DFT results

Compound, Symmetry, Case, Theory, Remark, Result
"hydroxylated wurtzite ZnO(0001), with 5.6 bridging OH per nm²", -, "B atom (in BCl; bonded to Cl, and to 2 O of the surface) of reacted BCl3 (split into BCl (on O) and 2 × Cl (on Zn)), coverage 0.92 per nm²", HSE06 ΔSCF on r²SCAN+rVV10 geometries, not checked against measurements; the slab has an unscreened polarization field; other products may be lower, core-level B 1s binding-energy shift (relative to B bonded to 3 Cl in gaseous BCl3) -4.27 eV
bare Cu(111) slab, -, "reaction HfCp(NMe2)3 → C11H22HfN3* + H* (by C-H scission; HfCp(NMe2)3 = (cyclopentadienyl)tris(dimethylamido)hafnium) at a full inhibitor layer of ethanethiol (bound by EtSH → C2H5S* + ½ H2; 6.1 per nm²), less one molecule per cell,, at a gas pressure of 10 Pa, in a 1.48 nm² simulation cell", transition-state theory on optB88-vdW//r²SCAN+rVV10, "not checked against measurements; a product has no bond to the surface, and might desorb; the inhibitors move aside, over an unknown barrier; with estimated vibrations", log10 of the reverse rate constant in s⁻¹ (250 °C) 5.9
reaction Ta(N(CH3)2)4* → Ta(N(CH3)2)3* + N(CH3)2* on N-terminated ε-TaN(10-11), -, -, rev-vdW-DF2, this method missed its lab check, activation barrier from the adsorbed reactant 0.03 eV
TiF3_ads → TiF2_ads + F_ads on silicon-terminated TiSi2(111) with the C54 structure, -, -, rev-vdW-DF2, this method missed its lab check; the saddle has no imaginary mode on a rigid slab, activation barrier from the adsorbed reactant 0.59 eV
Cu_i in amorphous Si3N4, -, "charge state +1, averaged over the lowest-energy site in each cell", DFT (r2SCAN), a learned potential made the glass; the guest binds to a flaw of the glass in some cells, Bader charge of Cu 0.60 e; net spin moment 0 μB
N on O's site in amorphous InGaZnO4 (cooled at 3 K/ps), -, "at an O site originally bonded to Ga at 1.89 Å, Ga at 1.89 Å, Ga at 1.92 Å, Fermi level at the conduction band minimum, against ½N2 and ½O2", HISS, "a learned potential made the glass; not checked against measurements, and a related check on crystals missed; a single hole may be bound too weakly; one site in one model; includes a lasting rearrangement of the glass", formation energy (charge 0) 4.73 eV
gas-phase reaction e + Mo(CO)2(PH3) → CO⁺ + Mo(CO)(PH3) + 2e, -, -, PBE0-D3(BJ)//ωB97X-D3(BJ), not checked against measurements; a ground state's spin is unsure, thermochemical threshold energy at 0 K 16.66 eV
perovskite-structured SrTiO3, -, "(111)-oriented film under +3% biaxial strain, space group Cc", DFT (PBEsol), not checked against measurements, calculated band gap 2.2 eV
decomposition of adsorbed Zn(C2H5)F to adsorbed ZnF and adsorbed C2H5 on the Rh(111) surface, -, -, rev-vdW-DF2, the saddle is mainly another motion than the bond's breaking, Zn-C distance in the transition state (breaking bond) 2.03 Å; magnitude of the transition state's imaginary frequency (rigid slab) 59 cm-1; net Bader charge on the adsorbate in the transition state -0.05 e; zero-point correction to the forward barrier -0.02 eV
NaCu4S4, P-3m1, after r2SCAN structural relaxation, PBEsol + Boltzmann transport with a constant relaxation time, "the same calculation in r2SCAN missed its lab check on Hall coefficients for a constant mean free path; so anisotropic that a polycrystal's value can lie far from the mean; numerically unsure, as it hardly conducts in one direction", ordinary weak-field Hall coefficient at 295 K (negative if electron-like) (field along a) 10.1 ×10⁻¹⁰ m³/C; ordinary weak-field Hall coefficient at 295 K (negative if electron-like) (field along c) 10.7 ×10⁻¹⁰ m³/C; ordinary weak-field Hall coefficient at 295 K (negative if electron-like) (averaged over directions) 10.3 ×10⁻¹⁰ m³/C
gaseous Fe(CO)4, -, name: tetracarbonyliron, PBE0-D3(BJ)//ωB97X-D3(BJ), not checked against measurements; a ground state's spin is unsure, vertical ionization energy 8.25 eV; adiabatic electron affinity 2.18 eV
TiN, Fm-3m, under [211] uniaxial tensile stress, DFT (PBEsol), the same calculation in r2SCAN missed its lab check, ideal tensile strength (first peak of the true stress) 43.4 GPa